DFT results

[r2SCAN+rVV10] Cs4Si4Te3Se7 in Cc, (010) surface: surface energy γ = 0.18 J/m^2
[PBEsol, with the gap widened to HSE06's] wurtzite aluminum monophosphide in #186, carriers: holes: electronic dielectric constant with a scissor shift to the HSE06 band gap = 7.5, total (electronic + ionic) dielectric constant with the gap shifted to that of HSE06 = 9.8
[DFT-r2SCAN] monoclinic FeCo2Ni3Pt3(001) in #5: vacuum work function = 5.06 eV
[r2SCAN+U] rhombohedral WMo(BO3)2 in #148: shear modulus = 78 GPa, E-modulus = 205 GPa
[r2SCAN+U] Cu3In2AlO6 in P63/mcm, temperature: 300, grain: 50: c-axis lattice thermal conductivity at 300 K from the Boltzmann transport equation with r2SCAN+U = 20.01 W m-1 K-1, fraction of bulk lattice thermal conductivity retained at a grain size of 50 nm (300 K, r2SCAN+U) = 35 %
[DFT-r2SCAN] tetragonal CdZnI4 in #110: mean atomic volume = 42.1 Å^3/atom
[DFT-r2SCAN] Cs4BiSb3 in P-1: bulk modulus B_0 = 12 GPa
[r2SCANh] tetragonal ZnBe(CN2)2 in #122: mean atomic volume = 11.1 Å^3/atom